Simulation summary

formula; symmetry; system; theory; remark; result
ordered NbSn1.5Ge0.5; Fdd2; +1.2% axial strain in the [001] direction; GGA-PBEsol; -; "electronic DOS in a window of about ±0.4 eV centered on the Fermi energy 0.517 states/eV per atom; elastic strain energy 1.399 meV per atom; uniaxial tensile stress (negative in compression) 1.588 GPa"
Ag3AlS4; Fmm2; -; LDA; -; electronic DOS in a window of about ±0.4 eV centered on the Fermi energy 0.614 states/eV per atom
Hf5Ga3; P63/mcm; -; optB88-vdW; -; electronic DOS in a window of about ±0.4 eV centered on the Fermi energy 0.736 states/eV per atom
Pd3In7; Im-3m; +2.4% axial strain in the [001] direction; r²SCAN; doubtful; electronic DOS in a window of about ±0.4 eV centered on the Fermi energy 0.277 states/eV per atom
ordered Ga2.5Al0.5NAs2; Cm; uniaxial ε_[001] = +3%, ε⊥ = 0; LDA; -; electronic DOS in a window of about ±0.4 eV centered on the Fermi energy 0.043 states/eV per atom
Fe6Co2MnNi; P4mm; ordered P4mm structure with 14% unlike-atom pairs; r²SCAN; -; "electronic DOS in a window of about ±0.4 eV centered on the Fermi energy 0.646 states/eV per atom; spin polarisation in the vicinity of the Fermi level -55.94 %; highest spin moment of any atom 3.376 Bohr magnetons; energy relative to the P4mm ordering with 0% unlike pairs 13.43 meV per atom"
YLu5Ru4Ni2; I4/mmm; -; HSE; -; electronic DOS in a window of about ±0.4 eV centered on the Fermi energy 0.364 states/eV per atom
CdHgSe2; P4/mmm; at 0.5 GPa; HSE; -; electronic DOS in a window of about ±0.4 eV centered on the Fermi energy 0.274 states/eV per atom
ZrTi5N8; Cmmm; -; GGA-PBEsol; -; electronic DOS in a window of about ±0.4 eV centered on the Fermi energy 0.336 states/eV per atom
W6CoPtNi4; Amm2; -; HSE; -; electronic DOS in a window of about ±0.4 eV centered on the Fermi energy 0.516 states/eV per atom
CaZn7O12; Im-3; (001) in-plane biaxial strain of +2%; GGA-PBEsol; -; "electronic DOS in a window of about ±0.4 eV centered on the Fermi energy 0.876 states/eV per atom; elastic strain energy 4.202 meV per atom; mean biaxial stress (tension positive) 3.309 GPa"
Pt7Ni5; Pmm2; (010) in-plane biaxial strain of +2%; rev-vdW-DF2; -; "electronic DOS in a window of about ±0.4 eV centered on the Fermi energy 1.479 states/eV per atom; spin polarisation in the vicinity of the Fermi level -38.38 %; highest spin moment of any atom 0.764 Bohr magnetons"
C20H20AsF6O4S12; P-1; at 3 GPa; HSE06+D3(BJ); -; electronic DOS in a window of about ±0.4 eV centered on the Fermi energy 0.053 states/eV per atom
TiSn3S4Se4; Pm; -; rev-vdW-DF2; -; electronic DOS in a window of about ±0.4 eV centered on the Fermi energy 0.261 states/eV per atom
C12H12Br2Cl2AuN2; P-1; +2.4% axial strain in the [100] direction; HSE06+D3(BJ); -; electronic DOS in a window of about ±0.4 eV centered on the Fermi energy 0.091 states/eV per atom
BaCa2Zn11; Immm; under +3.38% shear between [001] and [100]; GGA-PBEsol; -; "electronic DOS in a window of about ±0.4 eV centered on the Fermi energy 0.360 states/eV per atom; elastic strain energy 1.525 meV per atom; stress in shear 0.767 GPa"
ScTiCu4In2; P4/mmm; P4/mmm order with 100% unlike pairs; GGA-PBEsol; -; electronic DOS in a window of about ±0.4 eV centered on the Fermi energy 0.350 states/eV per atom
Sn4Si3; R3m; +2% biaxial strain in the (0001) plane, other dimensions held; GGA-PBEsol; -; "electronic DOS in a window of about ±0.4 eV centered on the Fermi energy 0.116 states/eV per atom; elastic strain energy 8.504 meV per atom; mean biaxial stress (tension positive) 2.340 GPa"
Ga8Si3GeO4; C2; -1.5% biaxial strain in the (100) plane; GGA-PBEsol; -; "electronic DOS in a window of about ±0.4 eV centered on the Fermi energy 0.100 states/eV per atom; elastic strain energy 3.883 meV per atom; mean biaxial stress (tension positive) -2.435 GPa"
TiW2Mo3Co7; R3m; -; r²SCAN; -; "electronic DOS in a window of about ±0.4 eV centered on the Fermi energy 1.073 states/eV per atom; spin polarisation in the vicinity of the Fermi level -21.39 %; highest spin moment of any atom 1.772 Bohr magnetons"
CrZn3; I4/mmm; alternating spin-up and spin-down (110) planes; GGA-PBEsol; -; "electronic DOS in a window of about ±0.4 eV centered on the Fermi energy 0.576 states/eV per atom; highest spin moment of any atom 2.638 Bohr magnetons; E − E(FM start) 14.57 meV per Cr atom"
MgNiO2; P4/mmm; -; GGA-PBEsol; -; "electronic DOS in a window of about ±0.4 eV centered on the Fermi energy 0.439 states/eV per atom; spin polarisation in the vicinity of the Fermi level -6.67 %; highest spin moment of any atom 0.209 Bohr magnetons"
Au2InSn; Cm; -; LDA; -; electronic DOS in a window of about ±0.4 eV centered on the Fermi energy 0.403 states/eV per atom
1T-vanadium ditelluride; -; treated as non-magnetic; MS-PBEl; -; electronic DOS in a window of about ±0.4 eV centered on the Fermi energy 0.742 states/eV per atom
Chevrel-phase NpMo6Se8; R-3; (0001) in-plane biaxial strain of +1.5%; r²SCAN; -; "electronic DOS in a window of about ±0.4 eV centered on the Fermi energy 0.419 states/eV per atom; spin polarisation in the vicinity of the Fermi level 23.39 %; highest spin moment of any atom 3.663 Bohr magnetons"
In7Pb5; Pmm2; (001) in-plane biaxial strain of +2.25%; HSE; -; "electronic DOS in a window of about ±0.4 eV centered on the Fermi energy 0.440 states/eV per atom; mean biaxial stress (tension positive) 0.611 GPa"
CdZr3C2; P63/mmc; -; SOGGA; -; electronic DOS in a window of about ±0.4 eV centered on the Fermi energy 0.483 states/eV per atom
Ti2Se3Te; P-6m2; +2.4% uniaxial strain along [0001], other dimensions held; HSE06+D3(BJ); -; electronic DOS in a window of about ±0.4 eV centered on the Fermi energy 0.280 states/eV per atom
Fe2Pt3Pd7; C2/m; under +5.4% shear between [010] and [100]; HSE12s; -; "electronic DOS in a window of about ±0.4 eV centered on the Fermi energy 0.474 states/eV per atom; spin polarisation in the vicinity of the Fermi level -50.67 %; highest spin moment of any atom 3.992 Bohr magnetons; elastic strain energy 10.39 meV per atom; stress in shear 4.134 GPa"
Ag2Zn5Al; Pbam; (010) in-plane biaxial strain of +3%; r²SCAN-L; -; electronic DOS in a window of about ±0.4 eV centered on the Fermi energy 0.295 states/eV per atom
Cu5In2; Cccm; -; r²SCAN-L; -; electronic DOS in a window of about ±0.4 eV centered on the Fermi energy 0.316 states/eV per atom
Nb3VSe10; Pm; +2% biaxial strain in the (001) plane; rev-vdW-DF2; -; "electronic DOS in a window of about ±0.4 eV centered on the Fermi energy 0.300 states/eV per atom; elastic strain energy 5.548 meV per atom; mean biaxial stress (tension positive) 1.708 GPa"